Calculated properties

L12-ordered Pt3Co, +3% biaxial strain in the (001) plane
functional: r2SCAN+rVV10
remark: doubtful: the run may have ended in a false, metastable or unconverged electronic or spin state
mean density of states in a window of roughly ±0.2 eV centred on EF: 1.151 states/eV per atom
mean Fermi velocity ⟨vF⟩: 3.255 10⁵ m/s
electron spin polarization in an energy window around EF: -46.76 %
maximum site-projected spin moment: 2.302 μB
observed: unstrained Pt3Co (Cu3Au type, Pm-3m): ordered moment 1.64 μB (for Co, atomically ordered)

HfTa2Ge2Si4 (C222)
functional: r2SCAN
mean density of states in a window of roughly ±0.2 eV centred on EF: 0.198 states/eV per atom

CaCuAg (Imma)
functional: vdW-DF3-opt1
mean density of states in a window of roughly ±0.2 eV centred on EF: 0.602 states/eV per atom

ordered Ba0.5Sr0.5Ag2GeSi (Amm2), +1.5% biaxial strain in the (001) plane
functional: r2SCAN
mean density of states in a window of roughly ±0.2 eV centred on EF: 0.334 states/eV per atom
E_strain: 3.302 meV atom⁻¹
⟨σ∥⟩ (tension positive): 1.563 GPa

MnGaSi (I4/mmm)
functional: BLYP
mean density of states in a window of roughly ±0.2 eV centred on EF: 0.690 states/eV per atom

RhZrHf2 (P4/mmm), +0.8% uniaxial strain along [110]
functional: HSE06
mean density of states in a window of roughly ±0.2 eV centred on EF: 0.695 states/eV per atom
mean Fermi velocity ⟨vF⟩: 4.215 10⁵ m/s
E_strain: 0.659 meV atom⁻¹
uniaxial stress (tension positive): 1.277 GPa

Y4Sn2N (I4/mmm), on the lattice of Y4Ge2N
functional: r2SCAN-L
mean density of states in a window of roughly ±0.2 eV centred on EF: 0.732 states/eV per atom

AlTa4C2As (P-6m2)
functional: r2SCAN
mean density of states in a window of roughly ±0.2 eV centred on EF: 0.325 states/eV per atom

Mg2Ge (P4/nmm)
functional: LDA
mean density of states in a window of roughly ±0.2 eV centred on EF: 0.285 states/eV per atom

PdRh2Co (I-4m2)
functional: AM05
mean density of states in a window of roughly ±0.2 eV centred on EF: 1.707 states/eV per atom
mean Fermi velocity ⟨vF⟩: 2.427 10⁵ m/s
electron spin polarization in an energy window around EF: -15.64 %
maximum site-projected spin moment: 1.942 μB

SnHgYb (P63mc), +2% biaxial strain in the (0001) plane
functional: PBEsol
remark: doubtful: two programs disagree under PBEsol
mean density of states in a window of roughly ±0.2 eV centred on EF: 1.562 states/eV per atom

Co3Si2 (R-3m)
functional: HSE06
mean density of states in a window of roughly ±0.2 eV centred on EF: 0.144 states/eV per atom
electron spin polarization in an energy window around EF: 68.94 %
maximum site-projected spin moment: 1.589 μB

RuO2 (P42/mnm)
functional: PBEsol
remark: doubtful: the average over energy may be far from the value at the Fermi level itself, and can even change the other way
mean density of states in a window of roughly ±0.2 eV centred on EF: 0.587 states/eV per atom

Co2TiP2 (P-3m1)
functional: r2SCAN+rVV10
mean density of states in a window of roughly ±0.2 eV centred on EF: 0.660 states/eV per atom

In4PN2Sb (Pm)
functional: HISS
mean density of states in a window of roughly ±0.2 eV centred on EF: 0.045 states/eV per atom

Ti2YN3 (I4/mmm)
functional: PBEsol
mean density of states in a window of roughly ±0.2 eV centred on EF: 0.400 states/eV per atom
Hill-averaged shear modulus GH: 155.4 GPa
Hill Young's modulus EH: 378.8 GPa
elastic stiffness constant C11: 418.6 GPa
elastic stiffness constant C12: 152.6 GPa
elastic stiffness constant C13: 104.9 GPa

ordered Y3Sn0.5Si0.5C (Fm-3m)
functional: HSE06
mean density of states in a window of roughly ±0.2 eV centred on EF: 0.373 states/eV per atom
Hill-averaged shear modulus GH: 70.87 GPa
Hill Young's modulus EH: 168.1 GPa
elastic stiffness constant C11: 200.8 GPa
elastic stiffness constant C12: 33.24 GPa
elastic stiffness constant C44: 63.36 GPa

Au2LiSi (Fm-3m)
functional: HSE06
mean density of states in a window of roughly ±0.2 eV centred on EF: 0.212 states/eV per atom
mean Fermi velocity ⟨vF⟩: 12.28 10⁵ m/s
Hill-averaged shear modulus GH: 32.21 GPa
Hill Young's modulus EH: 87.53 GPa
elastic stiffness constant C11: 123.8 GPa
elastic stiffness constant C12: 92.92 GPa

Y4NO3 (Pm-3m)
functional: optB86b-vdW
mean density of states in a window of roughly ±0.2 eV centred on EF: 0.282 states/eV per atom

Ga5RhZr3 (P-62m)
functional: LAK
mean density of states in a window of roughly ±0.2 eV centred on EF: 0.343 states/eV per atom

Al4CuAg2Ir (P3m1), +0.8% uniaxial strain along [11-20]
functional: PBEsol
mean density of states in a window of roughly ±0.2 eV centred on EF: 0.236 states/eV per atom
E_strain: 0.438 meV atom⁻¹
uniaxial stress (tension positive): 1.094 GPa

SrInN (P4/nmm)
functional: r2SCAN
mean density of states in a window of roughly ±0.2 eV centred on EF: 0.162 states/eV per atom

B2 GaCo (Pm-3m), +3% biaxial strain in the (111) plane, other dimensions held
functional: PBEsol
mean density of states in a window of roughly ±0.2 eV centred on EF: 0.768 states/eV per atom
mean Fermi velocity ⟨vF⟩: 2.526 10⁵ m/s
E_strain: 28.55 meV atom⁻¹
⟨σ∥⟩ (tension positive): 12.23 GPa

CoNi3 (Pm-3m), on the lattice of Ni3Sn
functional: PBEsol
mean density of states in a window of roughly ±0.2 eV centred on EF: 1.831 states/eV per atom
mean Fermi velocity ⟨vF⟩: 1.888 10⁵ m/s
electron spin polarization in an energy window around EF: -82.78 %
maximum site-projected spin moment: 1.912 μB
observed: unstrained CoNi3 (Fm-3m): ordered moment 1.9 μB (for Co, neutron diffraction)